r2SCAN meta-GGA gives TiAs2-type hafnium diantimonide a calculated band gap of 0.00 eV.
r2SCAN meta-GGA predicts that the (112) surface of Sr3Pd4As4 [Pmmm] has a γ_surf of 0.78 J/m^2.
As measured, SiO2 (C2/c) has a formation enthalpy of -906 kJ/mol (coesite). r2SCAN meta-GGA gives coesite (silicon(IV) oxide) an E_f of -3.01 eV/atom.
a fit to the RPA's screening (on r2SCAN's bands) gives SrCaSn [Pnma] an inverse screening length of 1.11 Å⁻¹.
r2SCAN meta-GGA gives intermetallic Ti₃Al₅ [Cmmm] (remark: the magnetic order is undecided) a net magnetization of 0.10 μB/atom.
r2SCAN meta-GGA predicts that intermetallic NbRu₂Zn [P4/mmm] has an E_f of -0.32 eV/atom.
r2SCAN meta-GGA gives MgCu2-type Al₂Sr(111) surface [Fd3̄m] a γ_surf of 0.79 J/m^2.
r2SCAN meta-GGA predicts that Au7Zn [Fm-3m] has a crystallographic density Dx of 17.47 g/cm3, a signed distance to the hull of all other phases (positive above) of 20 meV per atom, a cohesive energy of 3.23 eV/atom and a total DOS at the Fermi energy of 0.30 per eV per atom.
r2SCAN+rVV10, against HSE06's band edges predicts that the Fe_Sn defect in As₃Cd₂SbSn₂ [C2] has an acceptor transition level relative to the valence band maximum of 0.01 eV and an ionization energy of the deepest defect level, measured from the nearer band edge of 0.01 eV.
r2SCAN meta-GGA predicts that BaTi(PO4)2 [C2/m] has a volume per atom of 13.9 Å³/atom.
r2SCAN meta-GGA predicts that the neutral V_N defect in scandium hafnium nitride Sc₂Hf₂N₃ [C2/m] (N-rich growth conditions) has a ΔEf of 4.57 eV.
r2SCAN meta-GGA gives the niobium molybdenum boride NbMo₃B₄ [Amm2] a degree of elongation of the equilibrium particle shape of 1.03, an ECS flatness of 1.02, a Wulff area ratio A_{hkl}/A_total for the dominant form of 51 %, an average surface energy of the equilibrium crystal shape of 2.96 J/m^2, a formation energy E_f of 5 nm NPs of -0.352 eV/atom and an ECS sphericity of 0.93.